Computed values

Task: estimate the RPBE result for Cl in the fcc-Cu Σ9(111)/(-1-15)[1-10] asymmetric tilt GB (Γ = 1/1.00 atoms/nm²) (remark: the same calculation in r2SCAN missed its lab check).
Answer: segregation energy at the preferred site with respect to the substitutional position in bulk Cu (negative = exothermic) -0.62 eV

Q: What does scalar-relativistic PBE0 give for an isolated H⁰–O⁰ atom pair (lowest state found, head-on (180° c.m. scattering), c.m. energies) (remark: not checked against measurements)?
A: The closest-approach distance at 1000 eV is 0.0765 Å.

Task: estimate the HSE06-D3(BJ)//r2SCAN+rVV10 result for the reaction SnH4(g) → SnH3* + H* (dissociative adsorption) at the two atoms of one dimer (bare Si and bare Si) on otherwise passivated Si(001)-(2×1):Cl surface (2.36 nm² surface cell) (remark: not checked against measurements).
Answer: E_ads before reaction (negative = bound) -1.05 eV and energy of reaction from isolated reactants to product -2.86 eV

Q: What does r2SCAN+rVV10 give for tris(acetylacetonato)iridium adsorbed on a full inhibitor layer of (dimethylamino)trimethylsilane (bound by SiMe3(NMe2) + H* → SiC3H9* + C2H7N; 2.8 per nm²) on a-SiO2 with an OH site density of 4.1 sites/nm² (1.45 nm² surface unit cell) (remark: not checked against measurements; crowded by its periodic images; one patch of a glass that a learned potential made; the slab has a lower form)?
A: The molecular adsorption energy (negative if bound) is -0.85 eV.

Task: estimate the transition-state theory on r2SCAN+rVV10 result for the reaction H* + H* → H2(g) (recombinative desorption) at neighbouring atoms of two dimers in one row (Si-H and Si-H) on otherwise bare Si(001)-2×1 with one As atom in the nearest like top site that isn't bonded to the site (surface cell area 2.36 nm²) (remark: this method missed its lab check on barriers; a bare dimer is flat rather than buckled in some state).
Answer: log k (base 10, s⁻¹), 400 °C -2.7, log k (base 10, s⁻¹), 600 °C 1.1, log k (base 10, s⁻¹), 800 °C 3.5 and log k (base 10, s⁻¹), 1000 °C 5.2

Task: estimate the rev-vdW-DF2 result for SiH3SiH2 adsorbed on Ru(0001) with an O precoverage of 5.9 nm⁻² (1.02 nm² surface supercell) (remark: an adsorbate has partly split).
Answer: shortest Si–Ru bond length between adsorbate and surface 2.32 Å, shortest H–Ru bond length between adsorbate and surface 1.70 Å, maximum Si–H bond distance in the adsorbate 1.81 Å and internal Si-Si bond length of the adsorbate 2.83 Å

Q: What does HSE06-D3(BJ)//r2SCAN+rVV10 give for the reaction Si2H6(g) + H* → SiH3* + SiH4(g) (exchange with a surface group; the molecule's Si atom gives one of its own H atoms to the leaving group, and takes the surface's) at a surface Ge atom on Ge(111) surface covered with adsorbed hydrogen (surface cell area 1.25 nm²) (remark: not checked against measurements; a higher saddle may lie on the way)?
A: The activation energy from the adsorbed state is 1.69 eV, the apparent barrier referenced to separated reactants is 1.35 eV, the backward barrier from the adsorbed products is 2.11 eV and the overall activation energy, largest rise from any state to a later one, with desorption included is 1.69 eV.

Q: What does rev-vdW-DF2 give for Si3H8* -> SiH3SiHSiH3* + H* on PtSi(011) with Si termination, in the b < a < c setting?
A: The dTS(Si-H), breaking bond is 1.73 Å, the modulus of the imaginary harmonic frequency of the transition structure on a rigid slab is 223 1/cm, the net QTAIM charge on the adsorbate in the transition state is -0.23 e and the zero-point energy contribution to the forward activation barrier is -0.08 eV.

Q: What does r2SCAN-D4/SMD//B3LYP-D4 give for the aqueous oxidation of the Si-Si bond of SiH(OSiH3)(SiH3)-SiH3 (a cluster model of silicon's native oxide) by H2O2 (with 3 extra water molecules treated explicitly, 1 mol L⁻¹ etchant, oxidation via a multistep mechanism) (remark: this method missed its lab check)?
A: The G_rel of the reactant complex (RC) at 25 °C, with the infinitely separated reactants set to zero is 27.8 kJ mol⁻¹, the G_rel of the intermediate (adduct, 25 °C, separated reactants as reference) is 60.5 kJ mol⁻¹, the Gibbs free energy of TS2 (Si–O bond formation, Si–Si and O–O bond cleavage, 2 H transfers) relative to the separated reactants at 25 °C is 60.0 kJ mol⁻¹ and the free energy of the product complex with respect to the isolated reactants at 25 °C is -486.9 kJ mol⁻¹.

Q: What does PW6B95-D3(BJ)//ωB97X-D3(BJ) give for the protonolysis reaction GeH4(g) + N2H4(g) → GeH3NHNH2(g) + H2(g)?
A: The H(products) − H(reactants) at 298 K is 13.4 kJ mol⁻¹.

Task: estimate the transition-state theory on r2SCAN+rVV10 result for the reaction Hf(NMe2)4 → Hf(NMe2)3* + NMe2* (Hf(NMe2)4 = tetrakis(dimethylamido)hafnium) at a full inhibitor layer of methanethiol (bound by MeSH → CH3S* + ½ H2; 8.1 per nm²) on bare W(110) (1.48 nm² cell, gas at 10 Pa) (remark: not checked against measurements; from a constrained structure, not a true saddle; with estimated vibrations).
Answer: log10 of the attempt frequency for reaction from the adsorbed state in s⁻¹ at 250 °C 8.2 and log10 k_fwd (k_fwd in s⁻¹, adsorbed reactant) at 250 °C -43.7

Q: What does CCSD(T)//ωB97X-D3(BJ) give for the gas-phase dissociative ionization e⁻ + GaCpMe → GaCp + CH3⁺ + 2 e⁻ (remark: not checked against measurements)?
A: The reaction threshold energy from thermochemistry at 0 K is 10.05 eV.

Task: estimate the ωB97X-D3(BJ) result for the gas-phase reaction TiCl4 + cyclo[CH2SiH2CH2SiH2] → Ti(CH2SiH2CH2SiH2Cl)Cl3 (second reactant: a molecular model of a carbosilane ring of two Si; surface modeled: a low-k organosilicate).
Answer: r(Ti···Cl) in the product (cleaved bond) 4.46 Å, MBO(Ti···Cl) for the cleaved bond in the product 0.00, Ti–C internuclear separation for the product's new bond 1.99 Å, Mayer bond order of the product's new titanium–carbon bond 1.16, Si–Cl internuclear separation for the product's new bond 2.07 Å and Mayer bond order of the product's new silicon–chlorine bond 1.08

Q: What does PBEsol (partly with r2SCAN force constants) + T-matrix and Boltzmann transport give for Al_In in InP (charge q = 0, n_def = 1×10²⁰ cm⁻³) (remark: the same calculation in r2SCAN missed its lab check)?
A: The suppression of the phonon thermal conductivity at 300 K is 44 % and the Δ(1/κ) at 300 K is 15 m K/kW.

Q: What does r2SCAN give for Ti on Si's site in TiSi2 in Fddd (with a the shortest axis and c the longest)?
A: The relaxation volume V_rel calculated with a supercell of 192 lattice sites is 6.6 Å3, the minimum interatomic distance between the defect atom and Si is 2.60 Å, the Δr(Ti), displacement of the defect atom from the site centre is 0.11 Å and the Bader net charge of the titanium atom forming the defect is 1.01 e.

Q: What does HSE06 give for Hf0.25Zr0.75O2:Ge (3.12 cat%) in the monoclinic P21/c phase (stress-free, Zr24Hf7GeO64 SQS supercell, one configuration) (remark: not checked against measurements)?
A: The calculated Eg (counting any defect levels) is 5.31 eV.

Q: What does r2SCAN+rVV10 give for a supported Ta_5 cluster on 1L HfS2 (1T polytype) (adsorption only, no surface reaction) (remark: this method missed its lab check; the program warned about an electronic state)?
A: The energy of the heaped or upright form less the flat-lying form is -1.04 eV.

Q: What does r2SCAN-D4//PBE0-D3(BJ) give for the gas-phase reaction GaMe2Cl + HF → GaMe2F + HCl (remark: not checked against measurements; the saddle lies below the separated products; the reactants first form a complex; the barrier from the reactants' complex may be much higher)?
A: The enthalpy of activation at 298 K (one step, relative to separated reactants) is -18.4 kJ mol⁻¹.

Task: estimate the HSE06 on r2SCAN+rVV10 geometries result for polar orthorhombic (Pca21) HfO2 with B on 6.25% of the cation sites and compensating vacancies on 1.56% of the O sites (zero stress, one Hf30B2O63 SQS supercell, coherent switching path through the t-phase) (remark: the tetragonal structure is distorted).
Answer: calculated Eg (at the transition state) 5.78 eV

Q: What does HSE06 ΔSCF on r2SCAN geometries give for a hydroxyl's O at interstitial H (charge +1) in amorphous In-Ga oxide (In:Ga = 1:1) (remark: a learned potential made the glass; without the cell's charged background, about 0.2 eV higher per unit of positive charge; some sites include a lasting rearrangement of the glass)?
A: The average O 1s BE shift for the 4 sites with 1 In and 1 Ga nearest neighbors (vs. the O mean in the defect-free film) is 1.09 eV.

Q: What does PBEsol give for polar orthorhombic (Pca21) Hf0.5Zr0.5O2 with N on 1.56% of the anion sites and F on 1.56% of the anion sites (stress-free, one quasi-random Hf16Zr16O62NF cell, single domain, axis 1 the long one and 3 along the polarization as counted from fluorite) (remark: not checked against measurements)?
A: The piezoelectric tensor component e33 is -1.30 C/m2, the piezoelectric tensor component e31 is -1.49 C/m2, the piezoelectric tensor component e32 is -1.53 C/m2, the piezoelectric tensor component e15 is -0.24 C/m2 and the piezoelectric tensor component e24 is 0.69 C/m2.

Task: estimate the B3LYP-D4/C-PCM result for the first transition state in the aqueous cleavage of the Si-N bond of Si(NHSiH3)2F-NHSiH3 (a cluster model of silicon nitride) by H3PO4 with H3O⁺ (3 further explicit waters, etchant at 1 mol/L, its parts already together, associative path; at this point: Si-O forms).
Answer: r(Si–N_leaving) 1.839 Å, imaginary frequency magnitude 43 1/cm, forming Si–O bond distance 2.953 Å and bond angle between the attacking and departing groups 79 °

Q: What does ωB97M(2) with measured sublimation enthalpies and rev-vdW-DF2's formation energy of the solid give for the reaction NbBr5(g) + 2 SiCl4(g) + 13/2 H2(g) → NbSi2(s) + 5 HBr(g) + 8 HCl(g) (remark: the same calculation in ωB97M-V missed its lab check)?
A: The reaction enthalpy at 298 K is 7.09 eV.

Q: What does PBEsol ΔSCF on r2SCAN+rVV10 geometries give for a C atom (bonded to H and 2 C, and to 2 Ru of the surface; one of 2 alike) of intact adsorbed CoCp2 on bare RuAl(110) (coverage 1.00 per nm²) (remark: not checked against measurements; partly dissociated, with a bond stretched by over 18%; at best metastable, as a reacted form is lower)?
A: The C 1s binding energy shift relative to C bonded to 4 H in gas-phase CH4, with the work function of the adsorbate-free surface added is -1.20 eV.